crystal  system  functional  remark  passivation reaction energy (negative if exothermic) exchanging atoms with orthorhombic S8 and H2 molecules (Fermi level at mid-gap of Si0.25Ge0.75) [eV]  passivation energy ΔE_pass with H2S as precursor and 1/2 H2 as by-product (negative = exothermic), E_F at midgap of Si0.25Ge0.75 [eV]
Ge dangling bond (backed by two Si and one Ge) with added SH near the interface of SiO2 on relaxed Si0.25Ge0.75(001)  Si0.25Ge0.75 side of interface 1, d = 1.4 Å  HISS  one site in one model; the site was built around H, so may be tight; a lower structure may be missing; its depth differs with its charge; not checked against measurements  -0.82  -0.32